DFT results

HSE06 predicts that a Si dangling bond (backed by two N and one O) near the interface of SiO2 on Si3N4 (d_int = 0.7 Å (in a-Si₃N₄, from interface #2)) (remark: one site in one model; its depth differs with its charge; this method missed its lab check; includes rebonding) has a vertical charge transition level above the VBM of amorphous Si₃N₄ (charge 0 → +1) of -0.09 eV, a Franck-Condon relaxation energy in charge state +1 after the vertical transition from 0 of 2.12 eV and a configuration-coordinate difference ΔQ between the +1 and 0 charge states of 9.1 amu^½ Å.